{"formula": "Ti4GeSi", "sg": "P4/mcc", "case": "(101) surface, 9.6 Å film", "xc": "optB86b-vdW", "remark": "doubtful: it includes the strain energy of another functional's geometry", "γ_surf [J/m2]": 2.20}
{"formula": "L12 Tl₃Yb (111) surface", "case": "slab thickness = 10.9 Å", "xc": "SevenNet-l3i5 (machine-learned potential)", "γ_surf [J/m2]": 0.28}
{"formula": "TaGeSb", "sg": "P4/nmm", "case": "(100) surface, 9.3 Å film", "xc": "HISS+SOC", "remark": "doubtful: it includes the strain energy of another functional's geometry", "γ_surf [J/m2]": 1.71}
{"formula": "intermetallic La₄Pd₂Sn₅ (110) surface", "sg": "C2/m, #12", "case": "slab thickness = 12.9 Å", "xc": "DFT (PBEsol)", "γ_surf [J/m2]": 1.18}
{"formula": "CaZnAs (calcium zinc arsenide)", "sg": "C2/m, #12", "case": "(010) face, slab thickness = 10.5 Å", "xc": "PBEsol+U", "remark": "doubtful: it includes the strain energy of another functional's geometry", "γ_surf [J/m2]": 0.72}
{"formula": "intermetallic ScV₄Ru₅ (110) surface", "sg": "P4/mmm, #123", "case": "slab thickness = 4.2 Å", "xc": "MACE-MPA-0 (machine-learned potential)", "γ_surf [J/m2]": 2.01}
{"formula": "Rh2S3", "sg": "Pbcn", "case": "(010) surface, 11.9 Å film", "xc": "DFT (PBEsol)", "γ_surf [J/m2]": 1.29}
{"formula": "As₃B₂In₂Sb (010) surface", "sg": "Cm, #8", "case": "slab thickness = 5.6 Å", "xc": "MACE-MPA-0 (machine-learned potential)", "γ_surf [J/m2]": 0.27}
{"formula": "anti-post-perovskite NPV₃ (110) surface", "case": "slab thickness = 11.7 Å", "xc": "vdW-DF3-opt1", "remark": "doubtful: it includes the strain energy of another functional's geometry", "γ_surf [J/m2]": 2.50}
{"formula": "Ti2WRh", "sg": "P4/mmm", "case": "(110) surface, 4.4 Å film", "xc": "DFT-LDA", "remark": "doubtful: it includes the strain energy of another functional's geometry", "γ_surf [J/m2]": 2.80}
{"formula": "ordered In₀.₄Ga₀.₆P₀.₄Sb₀.₆ (010) surface", "sg": "Cm, #8", "case": "slab thickness = 8.5 Å", "xc": "PET-OMat-S+D3(BJ) (machine-learned potential)", "γ_surf [J/m2]": 0.64}
{"formula": "intermetallic VNi₂Al (110) surface", "sg": "Fm3̄m, #225", "case": "slab thickness = 10.1 Å", "xc": "mBEEF", "remark": "doubtful: it includes the strain energy of another functional's geometry", "γ_surf [J/m2]": 2.15}
{"formula": "intermetallic MoCo₅ (101̄0) surface", "sg": "P6̄2m, #189", "case": "slab thickness = 11.3 Å", "xc": "vdW-DF2", "remark": "doubtful: it includes the strain energy of another functional's geometry", "γ_surf [J/m2]": 2.19}
{"formula": "Mg₂C (dimagnesium carbide)", "sg": "Fm3̄m, #225", "case": "(110) face, slab thickness = 15.3 Å", "xc": "DFT (PBEsol)", "γ_surf [J/m2]": 1.45}
{"formula": "Mo2Ru5", "sg": "R-3m", "case": "(11-20) surface, 4.0 Å film", "xc": "DFT-LDA", "remark": "doubtful: it includes the strain energy of another functional's geometry", "γ_surf [J/m2]": 3.34}
{"formula": "intermetallic Ti₂CuAl (001) surface", "sg": "P2₁/m, #11", "case": "slab thickness = 22.5 Å", "xc": "EAM (force field)", "γ_surf [J/m2]": 1.62}